Q: What does r²SCAN give for ordered BaIn0.5Ga0.5 [Amm2]?
A: The modulus of the gallium nuclear quadrupole coupling e²Qq/h is 19.4 MHz and the highest ν_NQR(Ga) is 9.72 MHz.